Q: What does GGA-PBEsol give for Ni substituting for Ge in MnCo2Ge in Fm-3m (1 in 8)?
A: The DOS within ~0.4 eV of EF is 0.617 states/eV per atom, the DOS spin polarization near EF is 36.77 %, the cell spin magnetic moment is 37.57 Bohr magnetons and the highest spin moment of any atom is 2.881 Bohr magnetons.

Q: What does HSE06 hybrid DFT give for the neutral point defect La_Mg (next to 4 La, 4 Mg and 6 Zn) in ordered Mg1.5Zn1.5La in R3m, no. 160 (32 atoms/cell)?
A: The DOS within ~0.4 eV of EF is 0.400 states/eV per atom.

Q: What does r2SCAN meta-GGA give for the point defect Sn_Ge (site 2 of 5) in Si6CGe5 in Pm, no. 6 (1 in every 20 substituted)?
A: The DOS within ~0.4 eV of EF is 0.066 states/eV per atom.

Task: estimate the r2SCAN meta-GGA result for W substituting for V in Ta5VCN5 in P3m1 (1 in 4).
Answer: DOS within ~0.4 eV of EF 0.222 states/eV per atom

Q: What does r2SCAN meta-GGA give for Hf2Zr5TaN8 in P1, no. 1?
A: The DOS within ~0.4 eV of EF is 0.265 states/eV per atom.

Q: What does r2SCAN+rVV10 give for substitutional vanadium on the W site in Nb5WC3 in P3m1, no. 156 (1 in every 4 substituted)?
A: The DOS within ~0.4 eV of EF is 0.397 states/eV per atom.

Q: What does HSE06 hybrid DFT give for Fe2Co3 in I4/mmm, no. 139?
A: The DOS within ~0.4 eV of EF is 0.218 states/eV per atom, the DOS spin polarization near EF is -4.61 % and the highest spin moment of any atom is 3.216 Bohr magnetons.

Task: estimate the HSE06 hybrid DFT result for MgZrCo4 in F-43m, no. 216.
Answer: DOS within ~0.4 eV of EF 0.399 states/eV per atom, DOS spin polarization near EF -6.27 % and highest spin moment of any atom 1.899 Bohr magnetons

Q: What does r2SCAN meta-GGA give for a neutral N vacancy (next to 4 Hf and 2 Sc) in ScHf3N2 in P-3m1 (36-atom cell)?
A: The DOS within ~0.4 eV of EF is 0.636 states/eV per atom.

Q: What does r2SCAN meta-GGA give for the neutral point defect V_O (next to 2 Cu and 4 Mg) in Mg6CuGaO8 in P4/mmm, no. 123 (32 atoms/cell)?
A: The DOS within ~0.4 eV of EF is 0.001 states/eV per atom.

Q: What does vdW-DF-cx give for the neutral point defect V_Ru in RuPtNi2Al4 in P4mm, no. 99 (32 atoms/cell)?
A: The DOS within ~0.4 eV of EF is 0.411 states/eV per atom.

Task: estimate the GAM result for the point defect Pt_Si in Cr3Si in Pm-3n, no. 223 (1 in every 8 substituted).
Answer: DOS within ~0.4 eV of EF 0.756 states/eV per atom

Task: estimate the optB88-vdW result for ZrNbSb in Pnma, no. 62.
Answer: DOS within ~0.4 eV of EF 0.506 states/eV per atom

Task: estimate the r2SCAN meta-GGA result for the neutral point defect Pd_Sn in Pd13Sn2 in P-1, no. 2 (30 atoms/cell).
Answer: DOS within ~0.4 eV of EF 1.177 states/eV per atom

Task: estimate the HISS result for the point defect In_Zn in Y2Ni3ZnGe4 in P-4m2, no. 115 (1 in every 4 substituted).
Answer: DOS within ~0.4 eV of EF 0.269 states/eV per atom

Q: What does mBEEF give for a neutral C interstitial in Ca2PtNi3 in R-3m (24-atom cell)?
A: The DOS within ~0.4 eV of EF is 0.641 states/eV per atom.

Task: estimate the optB88-vdW result for the point defect Sb_Te (site 2 of 2) in NbWSe3Te in P3m1, no. 156 (1 in every 6 substituted).
Answer: DOS within ~0.4 eV of EF 0.559 states/eV per atom

Q: What does OFR2 give for Sc7P3 in P63mc, no. 186?
A: The DOS within ~0.4 eV of EF is 0.926 states/eV per atom.

Q: What does r2SCAN meta-GGA give for Sc4Ru8Ga2AlIn in I4/mmm?
A: The DOS within ~0.4 eV of EF is 0.988 states/eV per atom and the formation energy referenced to the P4/mmm phases of Sc2Ru4GaAl and Sc2Ru4GaIn is -0.383 meV/atom.

Q: What does r2SCAN+D3(BJ) give for a neutral V vacancy (site 2 of 3) in HfV3O8 in Cm (36-atom cell)?
A: The DOS within ~0.4 eV of EF is 0.078 states/eV per atom, the DOS spin polarization near EF is 75.60 %, the cell spin magnetic moment is 4 Bohr magnetons and the highest spin moment of any atom is 0.852 Bohr magnetons.

Q: What does optPBE-vdW give for Y2ZnAl in Amm2?
A: The DOS within ~0.4 eV of EF is 1.036 states/eV per atom.

Q: What does AM05 give for ordered In1.5Ga1.5Se4 in R-3m, no. 166?
A: The DOS within ~0.4 eV of EF is 0.273 states/eV per atom.

Task: estimate the vdW-DF3-opt2 result for LaTiAlGe2 in I-4m2.
Answer: DOS within ~0.4 eV of EF 0.777 states/eV per atom

Task: estimate the r2SCAN meta-GGA result for IrCuAl2 in Cmme.
Answer: DOS within ~0.4 eV of EF 0.085 states/eV per atom